Simulation summary

[Stillinger-Weber (force field)] HgCdSeTe (R3m, no. 160): cell volume per atom = 30.9 Å^3/atom
[PBEsol] FeNiB (Ima2): cell volume per atom = 8.6 Å^3/atom